DFT results

EAM (force field) run on Ti2CuAl [Pmmm, orthorhombic], applied [001]–[100] shear of +4.5% (remark: doubtful: it relaxed to a cell whose proportions differ from the given one's by over 8%) finished: energy relative to the unstrained cell = 2.207 meV/atom, shear stress = 0.938 GPa
DFT-PBEsol run on Cd4ZnSeS4 [Cm, monoclinic], +1.2% [010] uniaxial strain finished: energy relative to the unstrained cell = 0.522 meV/atom, uniaxial stress, positive in tension = 0.646 GPa
DFT-PBEsol run on Mg2CdHg3O6 [R3, rhombohedral], -1% equibiaxial strain in (0001) finished: energy relative to the unstrained cell = 0.917 meV/atom, mean in-plane stress, positive in tension = -0.975 GPa
DFT-PBE run on ZrHf2TiS8 [C222, orthorhombic], +2% [001] uniaxial strain finished: energy relative to the unstrained cell = 2.313 meV/atom, uniaxial stress, positive in tension = 1.619 GPa